Calculated properties

1. cubic perovskite calcium zirconate, 1.5 GPa: r²SCAN calculated minimum direct band gap 4.223 eV
2. PbMgSeTe in R3m: rVV10 elastic constant C13 22.03 GPa, elastic constant C33 70.66 GPa, elastic constant C44 6.95 GPa
3. Ba2BiNbO6 (barium bismuth niobium oxide) in P4/mmm, 4 GPa: LDA (remark: doubtful) near-Fermi-level density of states (DOS, window half-width ≈ 0.2 eV) 0.128 states/eV per atom
4. Li2TaNbO6 (lithium tantalum niobium oxide) in C2, (100) in-plane biaxial strain of +1%, no out-of-plane cell relaxation: GGA-PBEsol hole effective mass mh* harmonically averaged over directions 1.500 m_e, E(ε) − E(0) 0.875 meV/atom, mean in-plane stress σ∥ (positive = tensile) 1.649 GPa